We ran rev-vdW-DF2 on RhAl(110) with a mixed Al/Rh surface termination, covered by an acac adlayer (1.77 nm² cell, acac: acetylacetonate) and found that its eΦ at an adsorbate coverage of 2.3 per nm² is 3.28 eV, its average net Bader charge on each adsorbate at 2.3 nm^-2 is -1.06 e, its eΦ at an adsorbate coverage of 2.8 per nm² is 3.01 eV, its average net Bader charge on each adsorbate at 2.8 nm^-2 is -1.05 e, its eΦ at an adsorbate coverage of 3.4 per nm² is 2.83 eV and its average net Bader charge on each adsorbate at 3.4 nm^-2 is -1.19 e.
We ran r2SCAN+rVV10 on Cu on Co(0001) in pseudomorphic registry (1 monolayer) and found that its work function, φ is 5.07 eV, its d_min between first-ML atoms and substrate Co is 2.53 Å, its QTAIM (Bader) charge per atom of the first layer is -0.05 e, its magnitude of the Hirshfeld spin population N↑ − N↓ per atom in the top layer is 0.02 μ_B and its E_d − E_F of the surface layer is -2.69 eV.
We ran RPBE//r2SCAN+rVV10 on Rh(100) + 27.9 O/nm² (adsorbed on the bare surface) (1.15 nm² cell) (remark: a rebuilt layer, which a real surface needn't reach; r2SCAN+rVV10 missed its lab check on level shifts) and found that its E_vac − E_F is 6.73 eV and its ΔWF vs. unmodified surface is 1.81 eV.
We ran RPBE on rescaled r2SCAN geometries on a free-standing 0.96 nm diameter [2-1-10] nanowire of Os (space group P63/mmc) (14 atoms per repeat) (remark: this method missed its lab check on elements' work functions) and found that its electron work function is 4.81 eV.
When a layer of adsorbed SiCl on the Si-terminated PtSi(011) slab (axes labelled so that b < a < c) (1.58 nm² cell) is calculated with rev-vdW-DF2 (remark: the surface itself rearranges), the eΦ at an adsorbate coverage of 7.6 per nm² is 5.53 eV and the average net Bader charge on each adsorbate at 7.6 nm^-2 is 0.24 e.
We ran r2SCAN+rVV10 on Ru on Pd(111) in pseudomorphic registry (2 monolayers) (remark: the program warned about an electronic state; the slab's magnetism may be an artefact) and found that its work function, φ is 4.96 eV, its d_min between first-ML atoms and substrate Pd is 2.71 Å, its QTAIM (Bader) charge per atom of the first layer is 0.15 e, its magnitude of the Hirshfeld spin population N↑ − N↓ per atom in the top layer is 0.03 μ_B and its E_d − E_F of the surface layer is -1.68 eV.
When Ru(0001) + 4.0 Br/nm² (adsorbed on the bare surface) (0.76 nm² cell) is calculated with r2SCAN+rVV10 (remark: this method missed its lab check on level shifts), the E_vac − E_F is 4.69 eV and the ΔWF vs. unmodified surface is -0.39 eV.
We ran r²SCAN on an unsupported 0.59-nm-thick nanosheet with (101) faces, made of moly disilicide (space group I4/mmm) (6 atomic layers, both faces Si-terminated and cut 0.99 Å above the next Mo layer, with 7.4 F atoms/nm² adsorbed in an ordered layer on the top face) (remark: this method missed its lab check on elements' work functions) and found that its electron work function W, mean of the top and bottom sides is 5.02 eV.
When a single Bi adatom on free-standing graphene containing a reconstructed V2(555-777) divacancy (where it lands, in a periodic sheet of 70 atoms) is calculated with r2SCAN+rVV10, the work function of the atom-bearing side is 4.40 eV.
We ran RPBE on rescaled r2SCAN geometries on a free-standing 1.71 nm diameter [110] nanowire of Mo (space group Im-3m) (65 atoms per repeat) (remark: this method missed its lab check on elements' work functions) and found that its electron work function is 3.91 eV.
When an unsupported 0.91-nm-thick nanosheet with (110) faces, made of tungsten silicide (space group I4/mmm) (4 atomic layers) is calculated with RPBE on rescaled r2SCAN geometries (remark: this method missed its lab check on elements' work functions), the electron work function is 4.23 eV.
We ran rev-vdW-DF2 on NH3-covered Ni(111) (0.85 nm² cell) and found that its eΦ at an adsorbate coverage of 4.7 per nm² is 2.63 eV, its average net Bader charge on each adsorbate at 4.7 nm^-2 is 0.03 e, its eΦ at an adsorbate coverage of 5.9 per nm² is 2.52 eV and its average net Bader charge on each adsorbate at 5.9 nm^-2 is -0.01 e.
We ran rev-vdW-DF2 on SiCl-covered Pt(111) (1.29 nm² cell) (remark: the surface itself rearranges) and found that its eΦ at an adsorbate coverage of 4.7 per nm² is 5.66 eV, its average net Bader charge on each adsorbate at 4.7 nm^-2 is 1.21 e, its eΦ at an adsorbate coverage of 7.8 per nm² is 5.20 eV and its average net Bader charge on each adsorbate at 7.8 nm^-2 is 1.24 e.
When an adlayer of tmeda on Si-terminated NiSi2(111) (1.15 nm² cell, tmeda: tetramethylethylenediamine) is calculated with rev-vdW-DF2 (remark: lies above a mixture of thinner and denser layers in rev-vdW-DF2), the eΦ at an adsorbate coverage of 1.7 per nm² is 2.78 eV and the average net Bader charge on each adsorbate at 1.7 nm^-2 is -0.05 e.
When an adsorbed CH3O layer on the Si-terminated (210) surface of TiSi (lattice constants b < c < a) (0.97 nm² cell) is calculated with rev-vdW-DF2, the eΦ at an adsorbate coverage of 1.0 per nm² is 4.27 eV, the average net Bader charge on each adsorbate at 1.0 nm^-2 is -0.50 e, the eΦ at an adsorbate coverage of 2.1 per nm² is 4.03 eV, the average net Bader charge on each adsorbate at 2.1 nm^-2 is -0.51 e, the eΦ at an adsorbate coverage of 3.1 per nm² is 3.90 eV and the average net Bader charge on each adsorbate at 3.1 nm^-2 is -0.52 e.
When an adlayer of CH3O on Ir(211) (1.09 nm² cell) is calculated with rev-vdW-DF2 (remark: the surface itself rearranges), the eΦ at an adsorbate coverage of 12.8 per nm² is 4.12 eV and the average net Bader charge on each adsorbate at 12.8 nm^-2 is -0.41 e.